{"formula": "LiBi2O5", "sg": "C2/c, #15", "xc": "DFT (r2SCAN)", "theoretical density [g/cm³]": 7.41, "energy relative to competing phases [meV/atom]": 86, "cohesive energy (E_coh) [eV atom⁻¹]": 3.71, "density of states at the Fermi energy [per eV per atom]": 0.16}
{"formula": "LiLaMo3O8", "sg": "P3m1, #156", "xc": "DFT (LDA)", "theoretical density [g/cm³]": 6.06}
{"formula": "HfOsBe2", "sg": "P4/mmm, #123", "xc": "DFT (r2SCAN)", "theoretical density [g/cm³]": 12.54, "cohesive energy (E_coh) [eV atom⁻¹]": 5.72, "density of states at the Fermi energy [per eV per atom]": 0.441}
{"formula": "CaAuSb", "sg": "P63/mmc, #194", "xc": "r²SCAN+rVV10", "theoretical density [g/cm³]": 7.91, "cohesive energy (E_coh) [eV atom⁻¹]": 3.84, "density of states at the Fermi energy [per eV per atom]": 0.04}
{"formula": "YbZnSi", "sg": "P-6m2, #187", "xc": "DFT (r2SCAN)", "theoretical density [g/cm³]": 7.40, "energy relative to competing phases [meV/atom]": 27, "cohesive energy (E_coh) [eV atom⁻¹]": 3.30, "density of states at the Fermi energy [per eV per atom]": 1.47}
{"formula": "ScTaO4", "sg": "Cmmm, #65", "xc": "DFT (r2SCAN)", "theoretical density [g/cm³]": 6.76, "cohesive energy (E_coh) [eV atom⁻¹]": 7.32}
{"formula": "LaAu2Cd", "sg": "Fm-3m, #225", "xc": "DFT (PBE)", "theoretical density [g/cm³]": 11.33, "energy relative to competing phases [meV/atom]": -38, "cohesive energy (E_coh) [eV atom⁻¹]": 3.43, "density of states at the Fermi energy [per eV per atom]": 0.84}
{"formula": "Cs2SrH2F2", "sg": "I4/mmm, #139", "xc": "DFT (r2SCAN)", "theoretical density [g/cm³]": 3.69, "energy relative to competing phases [meV/atom]": 20, "cohesive energy (E_coh) [eV atom⁻¹]": 3.32}
{"formula": "perovskite HoVO3", "xc": "DFT (r2SCAN)", "theoretical density [g/cm³]": 7.91, "energy relative to competing phases [meV/atom]": -44}
{"formula": "BaTeO3", "sg": "R3m, #160", "xc": "r²SCAN+rVV10", "theoretical density [g/cm³]": 6.11, "energy relative to competing phases [meV/atom]": 97, "cohesive energy (E_coh) [eV atom⁻¹]": 4.71}
{"formula": "BaHgS2", "sg": "Pmc21", "xc": "r²SCAN+rVV10", "theoretical density [g/cm³]": 6.01, "energy relative to competing phases [meV/atom]": -24, "cohesive energy (E_coh) [eV atom⁻¹]": 3.68, "expt.": "density = 5.92 g/cm³ (measured density)"}
{"formula": "Mg3Sn", "sg": "I4/mmm", "xc": "DFT (PBE)", "theoretical density [g/cm³]": 3.48, "energy relative to competing phases [meV/atom]": 24, "cohesive energy (E_coh) [eV atom⁻¹]": 2.04, "density of states at the Fermi energy [per eV per atom]": 0.38}
{"formula": "Li2HgGeSe4", "sg": "Pmn21", "xc": "DFT (r2SCAN)", "theoretical density [g/cm³]": 5.04, "energy relative to competing phases [meV/atom]": -6, "cohesive energy (E_coh) [eV atom⁻¹]": 2.97, "expt.": "density = 5.119 g/cm³ (orthorhombic, calculated from X-ray cell)"}
{"formula": "pyrite FeS2", "sg": "Pa-3", "xc": "r²SCAN+rVV10", "theoretical density [g/cm³]": 5.10, "energy relative to competing phases [meV/atom]": 7, "cohesive energy (E_coh) [eV atom⁻¹]": 4.26, "expt.": "density = 4.9 g/cm³ (pyrite, mean specific gravity of gem material), cohesive energy = 1152.1 kJ/mol, or 3.9802 eV per atom (standard enthalpy of atomisation at 298 K)"}
{"formula": "ZnAlPS", "sg": "R3m", "xc": "DFT (PBE)", "theoretical density [g/cm³]": 3.15, "energy relative to competing phases [meV/atom]": -9, "cohesive energy (E_coh) [eV atom⁻¹]": 3.51}
{"formula": "Sn2Sb2PoTe4", "sg": "P-3m1, #164", "xc": "optB86b-vdW", "theoretical density [g/cm³]": 6.76, "energy relative to competing phases [meV/atom]": 21, "density of states at the Fermi energy [per eV per atom]": 0.00}